V8CN (P4/mmm), at 9 GPa by GGA-PBE -> volumetric strain -3.728 %
ordered GeSe0.5Te0.5 (R-3m, #166), P = 1.5 GPa by GGA-PBE -> volumetric strain -2.633 %
ordered Ba0.5Sr0.5HfO3 (P4/mmm, #123), P = 3 GPa by r²SCAN -> volumetric strain -1.616 %
MoReS4 (molybdenum rhenium sulfide) (P-3m1, #164), P = 1 GPa by PBE+D3(BJ) -> volumetric strain -1.751 %
B6N5P (P-62m, #189), P = 1.5 GPa by rev-vdW-DF2 -> volumetric strain -3.955 %
CrAl3O6 (R3), at 1.5 GPa by GGA-PBE -> volumetric strain -0.658 %
TiWC (titanium tungsten carbide) (P3m1, #156), P = 2.5 GPa by GGA-PBEsol -> volumetric strain -0.948 %
Cu4TiS4 (copper titanium sulfide) (I-42m, #121), P = 20 GPa by GGA-PBEsol -> volumetric strain -13.74 %
ordered ZrCoP0.5Sb0.5 (R3m, #160), P = 3 GPa by GGA-PBE -> volumetric strain -1.928 %
CuAu-I ordered In0.5Ga0.5As (P-4m2, #115), P = 1.5 GPa by GGA-PBEsol -> volumetric strain -2.276 %
RbInZr2O6 (rubidium indium zirconium oxide) (I-42m, #121), P = 2 GPa by GGA-PBE -> volumetric strain -1.325 %
MoReTe4 (molybdenum rhenium telluride) (P-6m2, #187), P = 2 GPa by rev-vdW-DF2 -> volumetric strain -4.806 %
SnBaGe3O9 (P-6c2, #188), P = 16 GPa by GGA-PBEsol -> volumetric strain -11.57 %
Sb2Te3 (antimony telluride) (R-3m, #166), P = 6 GPa by PBE+D3(BJ) -> volumetric strain -9.986 %
WC-type niobium nitride (P-6m2, #187), P = 12 GPa by GGA-PBEsol -> volumetric strain -3.255 %
TiReS4 (titanium rhenium sulfide) (P-6m2, #187), P = 6 GPa by rev-vdW-DF2 -> volumetric strain -9.021 %